Calculations on rhombohedral Ba₃LaInO₆ in R3̄c with r2SCAN shifted to the HSE06 gap yield a refractive index extrapolated to infinite wavelength of 1.98, an optical dielectric constant of 3.92, a n at 589 nm of 2.02, a birefringence in the long-wavelength limit of 0.046, a refractive-index anisotropy at 589 nm of 0.049 and a constringence of 33.

With r2SCAN, we obtain for tetragonal ordered Ba₀.₅Sr₁.₅Mg in P4mm a ⟨q_Bader⟩(Ba) of 0.73 e, a ⟨q_Bader⟩(Sr) of 0.85 e and a ⟨q_Bader⟩(Mg) of -1.64 e.

With r2SCAN, we obtain for orthorhombic Nb₃SnH₂ in Ama2 a shortest Nb–H bond length of 1.93 Å and a shortest Nb–Sn bond length of 3.00 Å.

Calculations on tetragonal AcAgOSe in P4/nmm with r2SCAN yield a formation energy of -2.22 eV per atom.